DFT results

When a gain peak (mostly the O-H stretch of hydrogen-bonded OH bonded to Si) in the infrared difference spectrum (after less before, reacting groups only, field normal to the surface, 20 cm-1 line width) of the step O-HfI3* + H2O → O-HfI2(OH)* + HI (earlier: HfI4 binds at O-H and loses I as HI) on α-cristobalite SiO2(101) with 4.9 single silanols per nm² (1.6 nm² cell) is calculated with r2SCAN+rVV10 (remark: not checked against measurements; the product may have lower forms), the infrared intensity gained (per cell, as that of one line of the same height) is 150 km/mol.